First-principles data

formula & symmetry & system & functional & remark & result \\
\hline
c-Si & - & nearest-neighbor Sn_Si–H_i pair, charge +1, Cs symmetry, local vibrational mode: the highest of 2, mainly a stretch of Si-H & r²SCAN & - & proportion of the vibrational mode's kinetic energy localised on the hydrogen of the defect 0.98; vibration angle of the defect's H atom from a ⟨111⟩ direction 6 ° \\
the gas-phase reaction Mn(guan)2 → Mn(guan) + guan & - & guan: N,N'-diisopropyl-2-dimethylamidoguanidinato & a collision-limit estimate on ωB97M-V//PBE0-D3(BJ) & not checked against measurements & log10 of the upper limit to the high-pressure-limit rate constant (s⁻¹) at 200 °C -22.5; log10 of the upper limit to the high-pressure-limit rate constant (s⁻¹) at 300 °C -14.8; log10 of the upper limit to the high-pressure-limit rate constant (s⁻¹) at 400 °C -9.3 \\
β-Si3N4 & No. 176 & nearest-neighbor P_Si–P_Si pair, charge +1, spin 1/2, about C1 symmetry, nucleus: Si with 4 N at 1.72 to 1.76 Å, 3.02 Å from the atom with the most spin & r2SCAN on HSE06 geometries & this charge is never the stable one & ∫(ρ↑ − ρ↓) dV over the atom's Voronoi cell 0.008 electrons \\
bilayer of WSSe (S-W-Se from the bottom) on MoSe2 in AbA AbA stacking & - & site order bottom to top, uppercase = anion, coherently strained layers & optB86b-vdW & not checked against measurements & potential step (top vacuum minus bottom vacuum) 682.3 mV \\
SiF3(NH2) + H2O reaction yielding NH3 + SiF3(OH) in water & - & undissociated species, c = 1 mol/L, pure H2O as implicit solvent only & DLPNO-CCSD(T)/CBS//B3LYP-D4 plus ωB97M-V/SMD solvation & checked against only a few measurements & Gibbs free energy of reaction at 25 °C -33.2 kJ/mol \\
the reaction N2H4* → NH2NH* + H* on Ir(111) precovered with 1.2 (MeCp) per nm² & - & 1.61 nm² cell & r2SCAN+rVV10//rev-vdW-DF2 & the same calculation in rev-vdW-DF2 missed its lab check on clean surfaces' barriers; any barrier to entering the layer is left out & energy of the activated complex relative to the reactant in the gas phase -0.93 eV \\
W3Ni2N & P4132 & r2SCAN structure & LAK + Boltzmann transport with a constant mean free path & the same calculation in r2SCAN missed its lab check & normal Hall coefficient at 295 K (low field, negative for n-type conduction) 3.23 ×10⁻¹⁰ m³/C \\
adsorbate-free W(110) & - & C atom (in CH3; bonded to 3 H, and to 3 W of the surface) of the adsorbed product of the step AlMe3 → AlMe2* + Me*, coverage 0.88 × 10¹⁴ cm⁻² & r2SCAN ΔSCF on r2SCAN+rVV10 geometries & not checked against measurements; the product may have lower forms & C 1s CLS (reference: C bonded to 3 H and Al in TMAl gas, WF of the adsorbate-free surface added) -0.02 eV; initial-state part of the C 1s shift (relative to C bonded to 3 H and Al in gaseous AlMe3, after adding the adsorbate-free surface's work function) 3.20 eV; final-state (screening) part of the C 1s shift (relative to C bonded to 3 H and Al in gaseous AlMe3, after adding the adsorbate-free surface's work function) -3.22 eV \\
V2N & No. 162 & Al_V & PBEsol on r2SCAN geometries & not checked against measurements & E_sol(Al), μ_Al = E_bulk(Al), μ_V = E_bulk(V) 1.28 eV \\
C-type (bixbyite) Y2O3(111) without adsorbates & - & O atom (in ClMoO2; bonded to Mo, and to Y of the surface) of reacted MoO2Cl2 (split into ClMoO2 (on O and Y) and Cl (on Y)), coverage 0.52 × 10¹⁴ cm⁻² & PBEsol ΔSCF on r2SCAN+rVV10 geometries & its lab check passed, but had no case like this; other products may be lower; less sure, as electrons probably drifted into a level that the hole pulls down & O 1s XPS peak position on a binding-energy scale zeroed at the adsorbate-free surface's vacuum level and calibrated with one measured line 534.98 eV; O 1s BE shift from the substrate signal 0.93 eV \\
splitting of the Si–O bond of Si(OH)3-OB(OH)2 (a molecular model of borosilicate glass) on reaction with HF in water & - & 3 additional explicit water molecules, 1 M etchant, associative mechanism & r2SCAN-D4/SMD//B3LYP-D4 & this method missed its lab check & ΔG of the reactant complex vs. separated reactants (25 °C) 5.5 kJ/mol; free energy of the Si–F bond-forming transition state TS1 relative to the isolated reactants at 25 °C 53.9 kJ/mol; Gibbs free energy of the first intermediate (adduct) relative to the separated reactants at 25 °C 20.6 kJ/mol; G(INT2, adduct) − G(separated reactants) at 25 °C 26.5 kJ/mol; relative free energy of the product complex (PC) at 25 °C, with the sum of the isolated reactants set to zero -8.6 kJ/mol \\
BaMo3Se3 & No. 176 & r2SCAN-relaxed structure & LAK + Boltzmann transport with a constant mean free path & not checked against measurements & orbital MR (B ⊥ I, Bλ = 100 T nm, three-axis average) 2.1 %; orbital MR (B ⊥ I, Bλ = 1000 T nm, three-axis average) 75 %; orbital contribution to the longitudinal magnetoresistance at Bλ = 100 T nm, averaged over x, y and z 0.84 %; orbital contribution to the longitudinal magnetoresistance at Bλ = 1000 T nm, averaged over x, y and z 24 % \\
RuO(dmpd) adsorbed on Ru(10-15) & - & dmpd: 2,4-dimethylpentadienyl & RPBE//rev-vdW-DF2 & the same calculation in rev-vdW-DF2 missed its lab check & ΔE_form (ref. Ru(s), CH4(g), H2O(g), H2(g)) 6.58 eV \\
polar orthorhombic Hf0.5Zr0.5O2 (No. 29) with 9.38% of the anions replaced by N and 4.69% of the O sites vacant to balance charge & - & no applied stress, one SQS realization with cell contents Hf16Zr16O55N6 & LDA & not checked against measurements; the polar phase is strongly distorted; a more distorted form of the stress-free polar phase is lower & average high-frequency dielectric constant ε_∞ 5.64 \\
SiC & No. 186 & slip by 1/3[2-1-10] on the (0001) plane, 4H polytype, shuffle set, free-electron concentration 2×10²⁰ cm⁻³ & HSE06 on r2SCAN geometries & not checked against measurements & γ_usf, relaxed parallel as well as perpendicular to the slip plane 3989 mJ/m² \\
α-cristobalite SiO2(101) with 4.9 Q³ silanols/nm² & - & O atom (in C3H9OSi; bonded to C and Si; accepting an H bond from O) of the adsorbed product of the step O-SiMe3* + H2O2 → O-SiMe2(OMe)* + H2O (earlier: SiMe3(NMe2) binds at O-H and loses NMe2 as HNMe2), coverage 0.61 × 10¹⁴ cm⁻² & PBEsol ΔSCF on r2SCAN+rVV10 geometries & its lab check passed, but had no case like this; the product may have lower forms & O 1s XPS peak position on a binding-energy scale zeroed at the adsorbate-free surface's vacuum level and calibrated with one measured line 538.28 eV; O 1s BE shift from the substrate signal 0.34 eV \\
SiH4* + I* → SiH3* + HI* on the Si-terminated TiSi(210) surface (b < c < a) & - & - & optB88-vdW//rev-vdW-DF2 & not checked against measurements & reaction energy E_rxn, non-interacting separate adsorbates 1.13 eV \\
amorphous multicomponent oxide with In, Ga and Zn cations in a mole ratio of 4:1:1 & - & O atom (bonded to 2 In and 1 Zn at 1.89 to 2.14 Å), sample 4, generated by quenching, no defect introduced & r²SCAN & such values missed their lab check; a learned potential made the glass & C_Q (e²qQ/h) of ¹⁷O 4.13 MHz; quadrupolar asymmetry 0.28 \\
gas-phase reaction Co(MeCp)(CO)2 + NH3 → Co(NH2)(CO)2 + MeCpH & - & - & ωB97M-V//PBE0-D3(BJ) & not checked against measurements; unsure, as CCSD(T) disagrees; a ground state's spin is unsure & molar enthalpy of reaction, Δ_rH_m, at 298 K 172.3 kJ/mol; G(products) − G(reactants) at 298 K and 1 bar 151 kJ/mol; G(products) − G(reactants) at 500 K and 1 bar 136 kJ/mol; G(products) − G(reactants) at 700 K and 1 bar 120 kJ/mol \\
the gas-phase dissociative electron attachment e⁻ + GeMe2Br2 → GeMeBr2⁻ + CH3 & - & - & ωB97M-V//ωB97X-D3(BJ) & not checked against measurements & reaction threshold energy from thermochemistry at 0 K 0.28 eV \\
a-In-Ga-O (cation ratio In:Ga = 1:1) & - & H atom (neighbours Ga at 1.62 Å (which has 3 O), In at 2.01 Å (5 O); nearest O at 2.65 and 2.71 Å) at an O vacancy holding one H (charge +1; as H on metal; the missing O was bonded to 1 In and 2 Ga; nearest metals Ga at 1.7 Å, In at 2.2 Å, Ga at 2.8 Å, In at 3.4 Å and Ga at 3.6 Å) & HSE06 on r2SCAN geometries & such values missed their lab check, which had only other elements; a learned potential made the glass; includes a lasting rearrangement of the glass & electric quadrupole coupling constant C_Q of the ²H nucleus 0.083 MHz; quadrupolar asymmetry 0.18 \\
reactant complex of the gas-phase oxygen transfer MoO3 + CO → MoO2 + CO2 & - & S = 0 & PW6B95-D3(BJ)//ωB97X-D3(BJ) & not checked against measurements & H_rel (298 K, separated reactants as zero) -121.5 kJ/mol \\
CuAu-type InGaAs2 & - & nearest-neighbor V_As–V_In pair, ordered alloy, ground-state structure in each charge state & HSE06 & not checked against measurements & V_rel (q = 0) -5.8 Å3; dE_f/dε for biaxial strain in the (001) plane, tension positive, q = 0 39 meV/%; lower limit over orientations of the formation energy vs. tensile strain slope, [100] uniaxial stress in the tetragonal setting, charge 0 -19 meV/%; max ∂E_form/∂ε for uniaxial stress along tetragonal [100], tension positive, maximum taken over orientations, charge state q = 0 58 meV/% \\
monoclinic (P21/c) ZrO2 with Ge on 6.25% of the cation sites & - & clamped to the polar phase's (001) plane at -1% biaxial strain, in its own lowest orientation, one quasi-random Zr30Ge2O64 cell & HSE06 on r2SCAN+rVV10 geometries & not checked against measurements & total energy relative to the ferroelectric orthorhombic (Pca2_1) film -39.0 meV per formula unit \\